Calculated properties

At the r²SCAN level, an O atom (bonded to 1 Ga and 2 Zn; 3.07 Å from the defect) at an O vacancy holding one H (charge +1; as H on metal; the missing O was bonded to 2 Ga and 2 Zn; nearest metals Ga at 1.8 Å, Zn at 2.0 Å, Ga at 2.5 Å, Zn at 2.7 Å and Zn at 2.9 Å) in amorphous gallium-zinc oxide (1:1 Ga:Zn) (remark: not checked against measurements; a learned potential made the glass; without the cell's charged background, about 0.2 eV higher per unit of positive charge; with the core hole its sign may differ) shows an initial-state O 1s core-level binding energy shift relative to the O average in the defect-free film of -0.34 eV and a ΔE_B(O 1s, initial state) with respect to the same site in the defect-free cell of 0.07 eV. At the GGA-PBEsol level, Ga3Ni2 (P-3m1, No. 164) (remark: not checked against measurements) shows a ballistic conductance per unit area across the (0001) plane of 0.479 ×10¹⁵ S/m², a ballistic conductance per unit area across the (10-10) plane of 0.626 ×10¹⁵ S/m², a ballistic conductance per unit area across the (11-20) plane of 0.614 ×10¹⁵ S/m², a ballistic conductance per unit area across the (10-11) plane of 0.597 ×10¹⁵ S/m² and a direction-averaged specific Sharvin conductance of 0.583 ×10¹⁵ S/m². At the r2SCAN+rVV10 level, SrTiO3 (perovskite, 8 f.u. cell, 4 La in place of Sr, 4 Al in place of Ti) (single SQS, fully relaxed, space group Cc, pseudocubic a ≤ b ≤ c) (remark: this method missed its lab check; omits the quantum motion that keeps real SrTiO3 non-polar) shows a polar soft-mode frequency ω_SM along a of 176 1/cm, a wavenumber of the soft transverse optical phonon polarised along b of 155 1/cm, an ω_soft (E ∥ c) of 155 1/cm, a fraction of the a-axis ionic permittivity due to the soft mode of 0.19, a relative contribution of the soft mode to the lattice dielectric constant along b of 0.25 and a Δε_soft/ε_ion along c of 0.25. According to transition-state theory on optB88-vdW//r2SCAN+rVV10, the reaction [C5H15N2Si]* + Ru(tmm)(CO)3 → [C5H15N2Si]Ru(tmm)(CO)2* + CO (Ru(tmm)(CO)3 = tricarbonyl(trimethylenemethane)ruthenium) at a full inhibitor layer of tris(dimethylamino)(methyl)silane (bound by SiMe(NMe2)3 + H* → SiC5H15N2* + C2H7N; 1.4 per nm²), less one molecule per cell, on amorphous SiO2 with 4.1 OH per nm² (1.45 nm² cell, gas at 10 Pa) (remark: not checked against measurements; an unconfirmed saddle; one patch of a glass that a learned potential made; the slab has a lower form; with estimated vibrations) has a log10 of the rate constant from the adsorbed state in s⁻¹ at 250 °C of -11.1. According to RPBE//rev-vdW-DF2, Ni(acac)2 adsorbed on Al/Ni-terminated NiAl(110) precovered with 21.9 Ni per nm² (1.64 nm² cell, acac: acetylacetonate) (remark: the same calculation in rev-vdW-DF2 missed its lab check on clean surfaces; the program warned about an electronic state; it binds differently on the clean surface) has a shift in adsorption energy vs. the clean surface (positive if weaker) of -0.41 eV. According to GGA-PBEsol, amorphous-phase Mo54Si36C10 (from a melt-quench simulation) (remark: a learned potential made the glass) has a total DOS per atom at the Fermi energy of 0.57 states/(eV atom). At the ωB97M-V//ωB97X-D3(BJ) level, the gas-phase dissociative electron attachment e⁻ + Hf(OMe)4(NCMe) → Hf(OMe)3(NCMe)⁻ + OCH3 (NCMe: acetonitrile) (remark: not checked against measurements) shows a minimum energy thermochemically required for the reaction at 0 K of 3.72 eV. According to rev-vdW-DF2, MoHCp2 adsorbed on Mo(111) (remark: this method missed its lab check; some starts fell apart, so it may be short-lived) has a formation energy referenced to solid Mo and gas-phase CH4 and H2 of 7.16 eV.